formula  space group  functional  heat of formation [eV atom⁻¹]
V3NiS6  C2/m  r²SCAN  -0.98
Pb3Pt5Ba  Cmcm  r²SCAN  -0.36
CuNi3MnLu  R3m  r²SCAN  -0.32
Zn3Si2S7  C2221  r²SCAN  -0.86
CsMgF3 (cesium magnesium fluoride)  R-3m  r²SCAN  -3.50
NaRb3CsI3  Pm-3m  r2SCAN+rVV10  -1.20
Cr(SO4)(OH)  C2/c  GGA-PBE  -1.45
NiCs2O3  C2/c  r²SCAN  -1.17
HfPdSrTe3  Cmcm  r2SCAN+rVV10  -1.13
CrInFe2Se6  P21/m  r²SCAN  -0.51
AuHgSI  Pccm  r2SCAN+rVV10  -0.15
Th(SeO3)2 (thorium selenite)  C2/c  r2SCAN+rVV10  -1.99